DFT results

At the optB88-vdW//r²SCAN+rVV10 level, the reaction [C5HF6O2]* + HfCl4 → Cl* + [C5HF6O2]HfCl3* at a full inhibitor layer of hexafluoroacetylacetone (enol) (bound by Hhfac → C5HO2F6* + ½ H2; 2.5 per nm²) on bare Ru(0001) slab (1.57 nm² cell) (remark: not checked against measurements; from a constrained structure, not a true saddle; the top may be a constrained point on the way into the layer) shows a TS energy relative to separated reactants of 0.38 eV.
At the rev-vdW-DF2//r²SCAN+rVV10 level, the reaction O-H* + MoCl5 → O-MoCl4* + HCl at a full inhibitor layer of bis(dimethylamino)dimethylsilane (bound by SiMe2(NMe2)2 + H* → SiC4H12N* + C2H7N; 2.1 per nm²) on a-SiO2 with a surface OH coverage of 4.1 per nm² (1.45 nm² cell) (remark: not checked against measurements; one patch of a glass that a learned potential made; the slab has a lower form) shows a TS energy relative to separated reactants of 0.40 eV, a surface reaction barrier starting from the adsorbed state of 1.25 eV, an increase in TS energy caused by the inhibitor, relative to the uninhibited surface, each at its best site of 0.71 eV, an energy of the adsorbed products relative to the separated reactants of 0.36 eV and an energy of the separated products relative to the separated reactants of 0.33 eV.
According to HSE06-D3(BJ)//r²SCAN+rVV10, the reaction O-H* + HfCp(NMe2)3 → O-Hf(C5H5)(NMe2)2* + HNMe2 (HfCp(NMe2)3 = (cyclopentadienyl)tris(dimethylamido)hafnium) at a full inhibitor layer of butylamine (bound by BuNH2 + OH* → C4H10N* + H2O; 4.2 per nm²) on a-HfO2 with a surface OH coverage of 6.7 per nm² (1.19 nm² cell) (remark: not checked against measurements; a higher saddle may lie on the way; from a constrained structure, not a true saddle; one patch of a glass that a learned potential made; the true top may be higher) has a TS energy relative to separated reactants of 2.32 eV, a surface reaction barrier starting from the adsorbed state of 3.16 eV and an increase in TS energy caused by the inhibitor, relative to the uninhibited surface, each at its best site of 4.07 eV.
At the rev-vdW-DF2//r²SCAN+rVV10 level, the reaction Mo(CO)6 → Mo(CO)5* + CO* at a full inhibitor layer of butyl(dimethylamino)dimethylsilane (bound by SiMe2(nBu)(NMe2) → SiC8H20N* + ½ H2; 2.0 per nm²), less one molecule per cell, on bare Mo(110) slab (1.54 nm² cell) (remark: not checked against measurements) shows a TS energy relative to separated reactants of -4.59 eV, an increase in TS energy caused by the inhibitor, relative to the uninhibited surface, each at its best site of 0.04 eV and an energy of the adsorbed products relative to the separated reactants of -4.86 eV.
At the optB88-vdW//r²SCAN+rVV10 level, the reaction [C5H6O2]H* + HfCl4 → [C5H6O2]HfCl3* + HCl at a full inhibitor layer of acetylacetone (enol) (bound by Hacac → C5H7O2* + ½ H2; 2.4 per nm²) on bare Pt(111) slab (1.67 nm² cell) (remark: not checked against measurements) shows a TS energy relative to separated reactants of -0.35 eV, a surface reaction barrier starting from the adsorbed state of 0.64 eV and an energy of the separated products relative to the separated reactants of -0.28 eV.
At the ωB97M-V//r²SCAN+rVV10 level, the reaction [C2H2N3]* + Mo(CO)6 → [C2H2N3]Mo(CO)5* + CO at a full inhibitor layer of 1,2,4-triazole (bound by triazole + NH2* → C2H2N3* + NH3; 3.4 per nm²) on amorphous Si3N4 with 4.3×10¹⁴ cm⁻² NH2 and 4.3×10¹⁴ cm⁻² NH (1.16 nm² cell) (remark: not checked against measurements; its edge-sharing tetrahedra may be unusually reactive; one patch of a glass that a learned potential made; the slab has a lower form) shows a TS energy relative to separated reactants of 0.53 eV, a surface reaction barrier starting from the adsorbed state of 1.28 eV, an energy of the adsorbed products relative to the separated reactants of -0.23 eV and an energy of the separated products relative to the separated reactants of -0.03 eV.
At the rev-vdW-DF2//r²SCAN+rVV10 level, the reaction O-H* + Ru(EtCp)2 → O-Ru(EtCp)* + EtCpH (Ru(EtCp)2 = bis(ethylcyclopentadienyl)ruthenium) at a full inhibitor layer of pyridine (bound by pyridine + H* → C5H6N*; 1.4 per nm²), less one molecule per cell, on a-TiO2 with a surface OH coverage of 4.1 per nm² (1.46 nm² cell) (remark: not checked against measurements; one patch of a glass that a learned potential made) shows a TS energy relative to separated reactants of 1.01 eV, a surface reaction barrier starting from the adsorbed state of 1.81 eV, an increase in TS energy caused by the inhibitor, relative to the uninhibited surface, each at its best site of 0.55 eV, an energy of the adsorbed products relative to the separated reactants of 0.31 eV and an energy of the separated products relative to the separated reactants of 1.15 eV.
At the optB88-vdW//r²SCAN+rVV10 level, the reaction Ru(EtCp)2 → C14H17Ru* + H* (by C-H scission; Ru(EtCp)2 = bis(ethylcyclopentadienyl)ruthenium) at a full inhibitor layer of 1-octanethiol (bound by OctSH → C8H17S* + ½ H2; 6.1 per nm²), less one molecule per cell, on bare Cu(111) slab (1.48 nm² cell) (remark: not checked against measurements; a structure isn't fully relaxed; from a constrained structure, not a true saddle) shows a TS energy relative to separated reactants of 3.20 eV, a surface reaction barrier starting from the adsorbed state of 4.08 eV and an increase in TS energy caused by the inhibitor, relative to the uninhibited surface, each at its best site of 3.03 eV.